| Crystal | Symmetry | Method | G<sub>H</sub> [GPa] | Hill-averaged Young's modulus [GPa] | Elastic constant C<sub>11</sub> [GPa] | Elastic constant C<sub>12</sub> [GPa] | Elastic constant C<sub>13</sub> [GPa] | Elastic constant C<sub>33</sub> [GPa] |
|---|---|---|---|---|---|---|---|---|
| titanium ruthenium germanide TiRu<sub>2</sub>Ge | P4/mmm, no. 123 | DFT-r2SCAN | 120.5 | 310.4 | 380.9 | 191.3 | 161.4 | 404.7 |
| intermetallic Ba<sub>2</sub>ZnGa | P4/mmm, no. 123 | PET-OMat-S (machine-learned potential) | 13.73 | 34.38 | 43.65 | 7.43 | 17.23 | 37.31 |
| SrGeBr | R-3m, no. 166 | PET-MAD-S 1.6 (machine-learned potential) | 11.04 | 27.75 | 55.29 | 19.18 | 8.52 | 18.16 |
| Ga2GeTe | I-42d | PET-OMat-S (machine-learned potential) | 26.03 | 64.40 | 64.89 | 29.68 | 28.25 | 65.41 |